First-principles data

When the gas-phase formation of In(CH$_{3}$)$_{2}$Br and BBr$_{2}$CH$_{3}$ from In(CH$_{3}$)$_{3}$ and BBr$_{3}$ via ligand exchange is calculated with CCSD(T)//ωB97X-D3(BJ) (remark: not checked against measurements), the 298 K reaction enthalpy is -126.8 kJ mol⁻¹. We ran harmonic transition-state theory on RPBE//rev-vdW-DF2 on the reaction NH2* → NH* + H* on Al-terminated Ni2Al3(10-11) and found that its log10 k$_{f}$(200 °C) in s⁻¹ is -3.2, its log10 k$_{f}$(300 °C) in s⁻¹ is -0.3, its log10 k$_{f}$(400 °C) in s⁻¹ is 1.7 and its log10 of the backward rate constant in site⁻¹ s⁻¹ at 300 °C and unit coverages is -0.8. We ran DFT-r2SCAN on interstitial O atom in the vicinity of the a-La$_{2}$O$_{3}$/a-SiO$_{2}$ interface (1.8 Å into amorphous La$_{2}$O$_{3}$ from interface 1, bonded to 4 La at charge +2 and to 4 La at charge -2, E$_{F}$ at the VBM of amorphous La$_{2}$O$_{3}$, O$_{2}$ molecule reference) (remark: one site in one model; the defect moves or rebonds away from this site; not converged with the cell's size; not checked against measurements) and found that its formation energy (q = +1) is -0.77 eV and its formation energy (q = 0) is -0.55 eV. When a substitutional B impurity at the Ga site neighboring a H interstitial in zinc-blende GaAs (F-43m) (charge +1, Cs symmetry, local vibrational mode: the 2nd highest of 6, shared by the defect's B and H) is calculated with RPBE at r²SCAN's lattice (remark: the structure may be metastable in r2SCAN), the harmonic vibrational frequency (64-site supercell, single k-point) is 607 cm^-1.